Computed values

Ge dangling bond backed by two Si and one Ge near the interface of SiO2 on relaxed Si0.75Ge0.25(001), 0.9 Å into the Si0.75Ge0.25 from interface 1, total charge 0, reaction: Ge• + HCl → Ge-Cl + H by RPBE (remark: one path at one site in one model; an end point may not be fully relaxed; not checked against measurements) → reaction energy from isolated reactants to isolated products 1.81 eV
Si dangling bond (backed by two Si and one O) near the interface of SiO2 on Si(001) under 1.5% biaxial compression, 0.7 Å into the Si from interface 2, total charge 0, reaction: Si• + H2 → Si-H + H by LC-ωPBE (remark: one path at one site in one model; the same calculation in HSE06 missed its lab check) → reaction energy from isolated reactants to isolated products 1.13 eV
HfO2 on SiO2 on Si(110), Si dangling bond (backed by three Si, a centre of the Pb family) near the interface, 0.8 Å into the Si from interface 4, the lower (110) face of Si against SiO2, total charge 0, reaction: Si• + H2 → Si-H + H by r2SCAN+rVV10 (remark: one path at one site in one model; the same calculation in HSE06 missed its lab check) → reaction energy from isolated reactants to isolated products 1.25 eV
threefold-coordinated Ge atom bonded to two Ge and one O, close to the Al2O3/Ge(001) interface, 0.3 Å into the Ge from interface 2, the lower (001) face of Ge against Al2O3, total charge 0, reaction: Ge• + H2 → Ge-H + H by HSE (remark: one path at one site in one model; an end point may not be fully relaxed; not checked against measurements) → reaction energy from isolated reactants to isolated products 1.65 eV
Ge dangling bond backed by two Si and one Ge near the interface of SiO2 on relaxed Si0.5Ge0.5(001), 0.9 Å into the Si0.5Ge0.5 from interface 1, total charge 0, reaction: Ge• + HCl → Ge-Cl + H by RPBE (remark: one path at one site in one model; an end point may not be fully relaxed; not checked against measurements) → reaction energy from isolated reactants to isolated products 1.73 eV
unsaturated bond on a Ga atom bonded to three N atoms, close to the interface of Si3N4 on the polar faces of GaN, 0.6 Å into the GaN from interface 1, the Ga face, (0001), of GaN against Si3N4, total charge 0, reaction: Ga-H + HF → Ga-F + H2 by RPBE (remark: one path at one site in one model; not checked against measurements) → reaction energy from isolated reactants to isolated products -0.70 eV
a Si dangling bond (backed by three Si) near the interface of Si2N2O on Si(001), 1.0 Å into the Si from interface 2, total charge 0, reaction: Si• + H2 → Si-H + H by HISS (remark: one path at one site in one model; an end point may not be fully relaxed; the same calculation in HSE06 missed its lab check) → reaction energy from isolated reactants to isolated products 1.16 eV
Ge dangling bond backed by two Si and one Ge near the interface of SiO2 on relaxed Si0.25Ge0.75(001), 0.9 Å into the Si0.25Ge0.75 from interface 1, total charge 0, reaction: Ge• + H2 → Ge-H + H by r²SCAN (remark: one path at one site in one model; the same calculation in HSE06 missed its lab check) → reaction energy from isolated reactants to isolated products 1.38 eV